Formula	Space group	System	Functional	Result
W$_4$Tc	P4$_2$/mmc	(103) face	r²SCAN	surface energy 3.6 J/m2
B2 CoBe	-	-	r²SCAN	energy of formation -0.2 eV/atom
Cu$_4$BeO$_5$	I$\bar{4}$m2	-	r²SCAN+U	net moment 0.0 μB/atom
CuHfTaTe$_5$	C2/m	-	r²SCAN+rVV10	volume 29 Å³/atom
SnSi$_6$	P$\bar{3}$m1	-	r²SCAN	states at Fermi level 0.09 per eV per atom
Mo3Mn3C	Fd-3m	-	GGA-PBEsol	shear modulus 139 GPa; Young's modulus 364 GPa
SrTiCu	P4mm	-	r²SCAN	net moment 0.0 μB/atom
Al2SiTe	I-42d	(102) surface	r²SCAN+rVV10	surface energy 0.9 J/m2
Ge$_2$WSe$_7$	P1	-	r²SCAN+rVV10	density 5.63 g/cm³; cohesive energy 3.89 eV/atom
In$_2$C	P2/m	-	r²SCAN	net moment 0.0 μB/atom
Zn3MnVN4	P-421m	-	r²SCAN	largest atomic moment 3.27 μB; magnetisation 0.00 T; size of the spin polarisation at Fermi level 0.00 %; lead of parallel spins over the best other order -8 meV per magnetic atom
V$_{13}$O$_{16}$	C2	element: Li	r²SCAN	mean binding energy of Li in the voids 1.58 eV; mean voltage on filling with Li 1.58 V; swelling on filling with Li 1.0 %; Li atoms taken up per formula unit 1; energy above rivals once filled with Li 39 meV per atom